DFT results

At the DFT-r2SCAN level, the AlSb (001)/Ti3SiC2 interface shows an interfacial energy γ of -0.345 J/m^2. According to DFT-r2SCAN, the ZnSe (001)/PtGa2 interface has an interfacial energy γ of 0.855 J/m^2. At the DFT-r2SCAN level, the Ga2AsP (001)/Tb interface shows an interfacial energy γ of -3.96 J/m^2. According to DFT-r2SCAN, the BP (110)/HfC interface has an interfacial energy γ of 1.15 J/m^2. At the DFT-r2SCAN level, the Ge (111)/TiGe2 interface shows an interfacial energy γ of 1.08 J/m^2. According to DFT-r2SCAN, the GaSb (110)/Pd2Si interface has an interfacial energy γ of 0.566 J/m^2. At the DFT-r2SCAN level, the GaP (110)/W interface shows an interfacial energy γ of 1.73 J/m^2. At the DFT-r2SCAN level, the GaAs (100)/TaSi2 interface shows an interfacial energy γ of 1.66 J/m^2. At the DFT-r2SCAN level, the CdZnTe2 (001)/TiSi2 interface shows an interfacial energy γ of 1.18 J/m^2. According to DFT-r2SCAN, the CdTe (001)/Ta interface has an interfacial energy γ of 0.688 J/m^2. At the DFT-r2SCAN level, RuAl on GaAs(001) shows an interfacial energy γ of 1.05 J/m^2. At the DFT-r2SCAN level, HfGe2 on ZnSe(001) shows an interfacial energy γ of -0.0883 J/m^2.